With r²SCAN+rVV10, we obtain for Au incorporated on the Ta sublattice (AuTa) in β-TaNO (space group P21/c) (1/8 substitution) a calculated largest energy gap near the Fermi level of 0.986 eV and a calculated HOMO-LUMO gap of 0.986 eV. As measured, undoped TaNO (P21/c) has a band gap of 2.4 eV (powder, metal-loaded photocatalyst).
With PBEsol+DMFT, we obtain for CoPt6Ni5 (space group Cmmm) a largest lasting magnetic moment of any d shell in the paramagnetic regime of 1.360 μB, a max. d-shell μ_inst of 1.826 μB and a quasiparticle mass enhancement of 1.876.